| formula | space group | method | result |
|---|---|---|---|
| Y2Zr3Ir2 | C2/m | r²SCAN | field gradient Vzz (Ir) -26.0 ×10²¹ V/m²; field gradient's asymmetry (Ir) 0.68; quadrupole coupling size (Ir) 513 MHz; highest NQR line (Ir) 276 MHz |
| Ir$_{2}$Rh$_{3}$La$_{2}$B$_{4}$ | Fmmm, no. 69 | r²SCAN | field gradient Vzz (Ir) 18.5 ×10²¹ V/m²; field gradient's asymmetry (Ir) 0.23 |
| GaAuTe | P2$_{1}$/c, no. 14 | r2SCAN+rVV10 | field gradient Vzz (Au) 33.4 ×10²¹ V/m²; field gradient's asymmetry (Au) 0.42; quadrupole coupling size (Au) 442 MHz; highest NQR line (Au) 227 MHz |
| PtPd$_{5}$Ca$_{8}$ | I-4, no. 82 | r²SCAN | field gradient Vzz (Pt) -6.17 ×10²¹ V/m²; field gradient's asymmetry (Pt) 0.00 |
| IrNiSe$_{4}$ | C2/m, no. 12 | r2SCAN+rVV10 | field gradient Vzz (Ir) 9.59 ×10²¹ V/m²; field gradient's asymmetry (Ir) 0.37 |
| PtPdTa$_{2}$ | Cmmm, no. 65 | r²SCAN | field gradient Vzz (Pt) -16.5 ×10²¹ V/m²; field gradient's asymmetry (Pt) 0.06 |
| ZnAuPt | P2/m, no. 10 | r²SCAN | field gradient Vzz (Pt) 10.5 ×10²¹ V/m²; field gradient's asymmetry (Pt) 0.09 |
| C$_{22}$H$_{20}$F$_{12}$HgN$_{4}$P$_{2}$ | P-1, no. 2 | r2SCAN+rVV10 | field gradient Vzz (Hg) -102 ×10²¹ V/m²; field gradient's asymmetry (Hg) 0.20; quadrupole coupling size (Hg) 952 MHz; highest NQR line (Hg) 479 MHz |
| Hg$_{3}$Li | P6$_{3}$/mmc, no. 194 | r²SCAN | field gradient Vzz (Hg) -4.08 ×10²¹ V/m²; field gradient's asymmetry (Hg) 0.55; quadrupole coupling size (Hg) 38.2 MHz; highest NQR line (Hg) 20.0 MHz |
| Ga$_{12}$Ir$_{6}$Ca | R-3m, no. 166 | r²SCAN | field gradient Vzz (Ir) 10.0 ×10²¹ V/m²; field gradient's asymmetry (Ir) 0.95 |
| Pt$_{3}$Y$_{2}$Ge | R-3m, no. 166 | r²SCAN | field gradient Vzz (Pt) 13.7 ×10²¹ V/m²; field gradient's asymmetry (Pt) 0.71 |
| Zn$_{2}$AuMg$_{8}$ | C2/m, no. 12 | r²SCAN | field gradient Vzz (Au) -8.06 ×10²¹ V/m²; field gradient's asymmetry (Au) 0.63; quadrupole coupling size (Au) 107 MHz; highest NQR line (Au) 56.7 MHz |
| Ti6Pd5Pt | Cmmm | r²SCAN | field gradient Vzz (Pt) -7.40 ×10²¹ V/m²; field gradient's asymmetry (Pt) 0.03 |
| Ir$_{4}$CaSi$_{2}$ | P4$_{2}$/mnm, no. 136 | r²SCAN | field gradient Vzz (Ir) -15.9 ×10²¹ V/m²; field gradient's asymmetry (Ir) 0.13 |
| TaVRhIr | I-4m2 | r²SCAN | field gradient Vzz (Ir) 1.15 ×10²¹ V/m²; field gradient's asymmetry (Ir) 0.62 |
| AuZr4N3 | P63/mmc | r²SCAN | field gradient Vzz (Au) -46.4 ×10²¹ V/m²; field gradient's asymmetry (Au) 0.00; quadrupole coupling size (Au) 614 MHz; highest NQR line (Au) 307 MHz |